Computed values

* Ti2Pt2GeSn [R3m]: RPA@r²SCAN formation energy -0.87 eV/atom
* BeHgS2Se2Zn2 [P2], [001]–[010] shear strain: +1.5%: evGW@r²SCAN computed direct band gap 2.427 eV
* Lu2SbTe [P4/mmm]: DFT-LDA (remark: without LO-TO splitting) maximum zone-center phonon frequency (no LO-TO splitting) 166 cm⁻¹
* Al2CuRu [R3m]: OFR2 computed E_g 0.00 eV
* Cl6InLi2Rb [R-3]: GGA-PBEsol formation energy -1.66 eV/atom
* Ag3NbSeTe3 [R3m]: GGA-PBEsol directionally averaged hole effective mass (harmonic mean) 0.405 m_e, Hill-averaged shear modulus G_H 12.36 GPa, VRH Young's modulus 31.75 GPa, c11 38.92 GPa, c12 14.80 GPa
* IrRu2 [Immm]: DFT-LDA density of states N(E) averaged over approximately E_F ± 0.2 eV 0.950 states/eV per atom, avg. Fermi velocity v_F 5.731 10⁵ m/s
* As4BeMgSn2 [I-42m]: r²SCAN (remark: doubtful) conduction-band effective mass 0.14 m_e
* Hg5Se4Te [R3m], [0001] axis strained by +2.4%, remaining dimensions unchanged: Stillinger-Weber (force field) (remark: without LO-TO splitting) maximum zone-center phonon frequency (no LO-TO splitting) 208 cm⁻¹
* AgInSb [P4/nmm]: rSCAN computed E_g 0.00 eV
* Mg2NiAu3 [R-3m]: HSE (remark: without LO-TO splitting) maximum zone-center phonon frequency (no LO-TO splitting) 274 cm⁻¹
* Co2PdPt5 [I4/mmm], ε_[001] = -1.2%, uniaxial: MACE-MPA-0 (machine-learned potential) lowest q = 0 optical phonon frequency ν_opt (minus sign if imaginary) 50.36 cm⁻¹
* rhombohedral tungsten disulphide, [11-20] axis strained by +1%, remaining dimensions unchanged: GFN1-xTB (tight binding) (remark: doubtful: it relaxed to a cell whose proportions differ from the given one's by over 8%) strain energy 1.075 meV atom⁻¹, tension-positive uniaxial stress 2.010 GPa
* InLiP [P-3m1]: HSE formation energy -0.51 eV/atom
* In3BO3 [P63/m]: r²SCAN formation energy -1.48 eV/atom
* Br2CaCl4SbTl [C2], ε_[001] = +1.5%, uniaxial: GGA-PBEsol static relative permittivity 13.1